DFT results

Within rev-vdW-DF2//r2SCAN+rVV10, AlMeCl2 adsorbed on bare α-Al2O3(0001) (molecular adsorption, coverage 0.73 nm⁻²) (remark: not checked against measurements; counts from the monomer, though the vapour can be largely dimers) is found to have an E_ads (negative for stable adsorption) of -4.60 eV.
Within HSE06-D3//r2SCAN+rVV10, CF4 adsorbed on H-terminated Si(111), with one H on each top Si atom (molecular adsorption, coverage 0.87 nm⁻²) (remark: not checked against measurements) is found to have an E_ads (negative for stable adsorption) of -0.11 eV.